* La$_2$PdN$_2$ (space group No. 139): HSE06 calculated E$_g$^dir 0.65 eV, calculated fundamental gap including spin–orbit effects 0.63 eV
* YRhCu$_2$ (space group No. 139): r2SCAN L* value 76, CIE 1976 a* coordinate 1, yellowness (b*) 2, C*$_{ab}$ 2
* NaAg$_2$Bi$_3$S$_6$ (space group No. 12): r2SCAN energy separation between the two highest valence bands 0.03 eV
* Cs$_2$Au$_2$NpTe$_4$ (space group No. 12): r2SCAN+rVV10 d$_{NN}$(Au–Te) 2.67 angstrom, d$_{NN}$(Np–Te) 3.13 angstrom, d$_{NN}$(Cs–Te) 3.88 angstrom
* Y2CO (space group C2/c): r2SCAN reflectance at 450 nm 26 %, reflectance at 550 nm 27 %, reflectance at 633 nm 28 %, reflectance at 650 nm 28 %
* MoCr2Pt9 (space group P4/mmm): r2SCAN+SOC magnetocrystalline anisotropy coefficient -0.93 MJ/m³, magneto-crystalline anisotropy energy E$_{MCA}$ -0.52 meV per magnetic atom, spin magnetization 0.48 T
* K$_3$NaPo$_2$ (space group No. 72): r2SCAN+rVV10 K 3p orbital occupancy per atom 6.0, occupied K 3p band centre relative to the VBM -13.92 eV, Po 6p orbital occupancy per atom 5.3, occupied Po 6p band centre relative to the VBM -0.56 eV
* Zr$_2$TiInO (space group No. 123): r2SCAN abs(C$_Q$) for Ti 24.8 MHz, highest nuclear quadrupole resonance frequency of titanium 5.31 MHz, EFG tensor eigenvalue V$_{zz}$ for In -3.14 ×10²¹ V/m², asymmetry parameter of the electric field gradient at In 0.00, abs(C$_Q$) for In 58.6 MHz, highest nuclear quadrupole resonance frequency of indium 9.76 MHz